Simulation summary

According to r2SCAN, In substituting for P near the interface between Al$_{2}$O$_{3}$ and In-terminated InP(001) (7.8 Å into the InP from interface 2, the lower cation-terminated (001) face of InP against Al2O3, at a site bonded to 4 In) (remark: one site in one model; the same calculation in HSE06 missed its lab check) has a (+2/+1) charge transition level above the VBM of InP of 0.17 eV, a (+1/0) charge transition level above the VBM of InP of 0.36 eV and a (0/-1) charge transition level above the VBM of InP of 0.70 eV.